With r2SCAN0, we obtain for geikielite (MgTiO3) (R-3) a theoretical widest DOS gap near the Fermi level EF of 6.420 eV and a theoretical highest occupied to lowest unoccupied eigenvalue gap of 6.420 eV. Measurements on it find a band gap of 3.7 eV (geikielite).
With EAM (force field), we obtain for Al12 Co1 Ni3 Ta8 (R-3m, rhombohedral) (remark: doubtful: it relaxed to a cell whose proportions differ from the given one's by over 8%) an elastic-constant Debye temperature TD of 272.1 K.